Calculated properties

wadsleyite (magnesium orthosilicate) (Imma) / Boltzmann equation in r2SCAN / wave-like tunneling fraction of the lattice thermal conductivity at 300 K from the Boltzmann transport equation with r2SCAN: 4.23 % / lattice thermal conductivity anisotropy ratio κ_max/κ_min at 300 K (BTE, r2SCAN): 1.37 / lattice thermal conductivity along the least conductive direction at 300 K (r2SCAN): 17.8 W m⁻¹ K⁻¹ / average relative linewidth ⟨Γ/ω⟩ at 300 K from the r2SCAN phonon Boltzmann equation: 0.79 % / r2SCAN BTE lattice thermal conductivity at 300 K, averaged over x, y and z: 20.28 W m⁻¹ K⁻¹; vs expt.: Mg2SiO4 (forsterite, Pnma): thermal conductivity 5.03 W/(m K) (293 K)
orthorhombic BaCuV2O7 (barium copper vanadium oxide) (Pnma) / r2SCAN+U (remark: with a line 84% as strong at 794 cm⁻¹) / position of the strongest IR band: 748 cm⁻¹
Mg4ZnSe5 (Cmc21), temperature: 300 / r2SCAN / c-axis lattice thermal conductivity at 300 K from the Boltzmann transport equation with r2SCAN: 13.99 W m⁻¹ K⁻¹
Ta3AlC (Cmcm), (130) surface / r2SCAN / surface energy σ: 2.33 J/m^2
Dy2MgTiO6 (P21/c) / r2SCAN / bulk modulus B: 182 GPa
rhodonite (manganese metasilicate) / r2SCAN+U / modulus of elasticity in shear: 45 GPa / E: 118 GPa
orthorhombic Au2SiO3 (Cmcm) / Boltzmann equation in r2SCAN / wave-like tunneling fraction of the lattice thermal conductivity at 300 K from the Boltzmann transport equation with r2SCAN: 12.85 % / lattice thermal conductivity anisotropy ratio κ_max/κ_min at 300 K (BTE, r2SCAN): 2.76 / lattice thermal conductivity along the least conductive direction at 300 K (r2SCAN): 1.76 W m⁻¹ K⁻¹ / average relative linewidth ⟨Γ/ω⟩ at 300 K from the r2SCAN phonon Boltzmann equation: 6.45 % / r2SCAN BTE lattice thermal conductivity at 300 K, averaged over x, y and z: 2.87 W m⁻¹ K⁻¹
orthorhombic Mg3TeSe2 (Cmc2_1) / an optimally tuned hybrid (PBE-based) / tuned short-range exact-exchange mixing parameter: 44.9 % / Wannier spread Ω of the orbital used for tuning: 2.73 Å²
Ca2PbGe2 (P4/mbm), (201) surface / r2SCAN / surface energy σ: 0.62 J/m^2
cubic Li3NbS4 (lithium niobium sulfide) (P-43m) / r2SCAN / mean atomic volume: 27.9 A^3/atom
monoclinic Gd2ZrO5 (gadolinium zirconium oxide) (P2_1/c), temperature: 300 / Boltzmann equation in r2SCAN+U (remark: without scattering by spins) / average lattice thermal conductivity at 300 K (r2SCAN+U): 1.81 W m⁻¹ K⁻¹ / minimum over directions of the lattice thermal conductivity κ_l at 300 K from Boltzmann transport using r2SCAN with a Hubbard U correction: 1.50 W m⁻¹ K⁻¹ / ratio of maximum to minimum directional lattice thermal conductivity at 300 K from the Boltzmann transport equation with r2SCAN+U: 1.44
Ba3AlSb3 (Cmce), (100) surface / r2SCAN+rVV10 / surface energy σ: 0.43 J/m^2